Crystal; Symmetry; Case; Theory; Remark; Substitutional energy [eV]
Al3P2As; P1, triclinic; Ge_{As} defect (site 1 of 2), 1 in 4; PBE+D3(BJ); doubtful: it includes the strain energy of another functional's geometry; 1.87
Sn2Si5Ge7; Cm, monoclinic; B_{Si} defect (site 3 of 3), 1 in 10; r²SCAN+SOC; doubtful: it includes the strain energy of another functional's geometry; 1.17
SnNbS4; P3m1, trigonal; In_{Nb} defect, 1 in 4; LDA; doubtful: it includes the strain energy of another functional's geometry; 2.26
WMoSSe3; P3m1, trigonal; Te_{Se} defect (site 1 of 3), 1 in 12; rev-vdW-DF2; -; 0.75
HgZnSe2; P3m1; Sb substituting for Se (next to 3 Hg and 1 Zn), 1 in 16; MACE-MPA-0 (machine-learned potential); -; 1.38
Cd2ZnS3; P3m1; Mn substituting for Zn, 1 in 4; PET-OMat-S+D3(BJ) (machine-learned potential); -; 0.25
BiSbSeTe2; P1, triclinic; Pb_{Bi} defect (next to 4 Se and 2 Te), 1 in 6; PBE+D3(BJ); -; 0.05
CuGaSe2; P3m1; Zn substituting for Ga, 1 in 9; PBEsol; -; -0.68